DFT results

Compound & Space group & Case & Theory & Remark & ⁸⁹Y isotropic hyperfine coupling constant [MHz] & Anisotropic ⁸⁹Y hyperfine parameter b (A∥ = a + 2b) [MHz] \\
\hline
cubic yttrium(III) oxide & Ia$\bar{3}$ & hydrogen interstitial complexed with a hydrogen interstitial, charge -1, spin 1/2, about C3 symmetry, nucleus: Y with 6 O at 2.25 to 2.34 Å, 4.44 Å from the atom with the most spin, mean of 3 alike & r2SCAN on HSE06 geometries & this charge is never the stable one; the isotropic part lacks core polarization & -2.03 & -0.24 \\